DFT results

| crystal | symmetry | case | experiment | method | remark | result |
|---|---|---|---|---|---|---|
| tetragonal chromium titanium nitride CrTiN2 | No. 123 | - | - | GGA-PBEsol | - | cell length a 2.940 Å; c-axis lattice parameter 4.134 Å |
| alpha-Ti | P63/mmc | - | a = 2.95, c = 4.683 Å (α, hcp), density = 4.5 g/cm³ (298 K) | GGA-PBEsol | - | cell length a 2.900 Å; c-axis lattice parameter 4.585 Å; crystal density 4.761 g/cc; average distance from each atom to its closest neighbor 2.839 Å; shortest nearest-neighbor distance 2.839 Å |
| orthorhombic MgCd intermetallic | No. 51 | point defect Hg_Cd, 1 in 16 | - | GGA-PBE | doubtful: the k-mesh, or the interpolation on it, may be too coarse | cell length a 5.021 Å; b 3.293 Å; c-axis lattice parameter 5.214 Å |
| monoclinic ZrSnSSe3 | No. 8 | point defect Ta_Zr (site 2 of 2), 1 in 6 | - | PBE+D3(BJ) | - | cell length a 13.73 Å; b 3.731 Å; c-axis lattice parameter 13.08 Å; mean dopant–neighbour distance over the 6 closest atoms 2.560 Å; relative change in volume per atom -1.184 % |
| trigonal Ga4Te3S | No. 156 | under -2% of biaxial strain in the (0001) plane | - | PBE+D3(BJ) | - | cell length a 3.895 Å; c-axis lattice parameter 16.60 Å |
| tetragonal ZrSn2GeO8 | No. 82 | - | - | GGA-PBE | - | cell length a 5.037 Å; c-axis lattice parameter 10.69 Å |
| tetragonal TaNb2WRu2 intermetallic | No. 99 | vanadium incorporated on the Ta sublattice, 1 in 4 | - | r²SCAN | - | cell length a 3.178 Å; c-axis lattice parameter 9.500 Å; mean dopant–neighbour distance over the 8 closest atoms 2.730 Å; relative change in volume per atom -1.128 % |
| monoclinic In4AlP3As2 | No. 8 | - | - | GGA-PBEsol | - | cell length a 7.193 Å; b 4.154 Å; c-axis lattice parameter 17.15 Å |
| cubic Mg3Pr intermetallic | No. 225 | - | a = 7.388 Å (BiF3 type (D03)), density = 3.485 g/cm³ (Fe3Al type, single crystal) | GGA-PBE | not the ground state | cell length a 7.406 Å; crystal density 3.496 g/cc; average distance from each atom to its closest neighbor 3.207 Å; Mg–neighbour distance averaged over the 8 closest atoms 3.207 Å |
| W4Se5Te3 | P3m1 | - | - | PBE+D3(BJ) | - | cell length a 3.360 Å; c-axis lattice parameter 26.27 Å |
| trigonal hafnium zirconium selenide Hf2ZrSe6 | No. 164 | - | - | PBE+D3(BJ) | - | cell length a 3.732 Å; c-axis lattice parameter 18.16 Å |
| monoclinic HfZrGe2O8 | No. 5 | - | - | r²SCAN | - | cell length a 6.877 Å; b 10.53 Å; c-axis lattice parameter 4.863 Å |
| tetragonal scandium tantalate | No. 109 | - | - | GGA-PBEsol | - | cell length a 6.727 Å; c-axis lattice parameter 6.271 Å |
| zincblende copper(I) chloride | No. 216 | point defect Te_Cl, 1 in 16 | - | GGA-PBEsol | - | cell length a 5.335 Å; mean dopant–neighbour distance over the 4 closest atoms 2.438 Å; relative change in volume per atom 2.327 % |
| Ruddlesden–Popper Sr2FeO3F | - | point defect N_O (next to 1 Fe), 16.7% N | - | GGA-PBE | - | cell length a 3.878 Å; mean dopant–nearest-neighbour distance 1.739 Å; relative change in volume per atom -0.278 % |
| trigonal Al2AsP | No. 156 | point defect Zn_Al (site 5 of 6), 1 in 18 | - | DFT-LDA | - | cell length a 3.907 Å; c-axis lattice parameter 19.27 Å; mean dopant–neighbour distance over the 4 closest atoms 2.401 Å; relative change in volume per atom -0.320 % |
| vacancy-ordered double perovskite rubidium hexachlorostannate | No. 225 | - | a = 10.12 Å (K2PtCl6 type (J11)) | r²SCAN | - | cell length a 10.16 Å; crystal density 3.186 g/cc; average distance from each atom to its closest neighbor 2.702 Å; shortest nearest-neighbor distance 2.447 Å |
| Nb3Ir | Pm-3n | Zr substituting for Nb, 1 in 24 | - | GGA-PBEsol | - | cell length a 5.119 Å; mean dopant–neighbour distance over the 14 closest atoms 2.995 Å; relative change in volume per atom 0.555 % |
| orthorhombic TiGeSi | No. 43 | point defect Ga_Si, 1 in 12 | - | GGA-PBEsol | - | cell length a 4.883 Å; b 8.640 Å; c-axis lattice parameter 8.370 Å; mean dopant–neighbour distance over the 10 closest atoms 2.734 Å; relative change in volume per atom 0.620 % |
| Al3As2Sb | P3m1 | - | - | r²SCAN | - | cell length a 4.131 Å; c-axis lattice parameter 10.14 Å; crystal density 3.905 g/cc; average distance from each atom to its closest neighbor 2.492 Å; shortest nearest-neighbor distance 2.461 Å |
| tetragonal Ge5Si | No. 119 | - | - | GGA-PBE | - | cell length a 4.036 Å; c-axis lattice parameter 17.14 Å |
| tetragonal lithium aluminate | No. 92 | point defect Mg_Li, 12.5% Mg | - | GGA-PBEsol | - | cell length a 5.226 Å; c-axis lattice parameter 6.312 Å; mean dopant–neighbour distance over the 4 closest atoms 2.010 Å; relative change in volume per atom 3.039 % |
| orthorhombic niobium tungsten molybdenum selenide NbW2MoSe8 | No. 25 | - | - | r2SCAN+D3(BJ) | - | cell length a 3.343 Å; b 12.89 Å; c-axis lattice parameter 5.790 Å |
| cubic YAu4Ag intermetallic | No. 216 | point defect Cd_Au, 1 in 16 | - | GGA-PBEsol | - | cell length a 7.709 Å; mean dopant–neighbour distance over the 6 closest atoms 2.721 Å; relative change in volume per atom 0.660 % |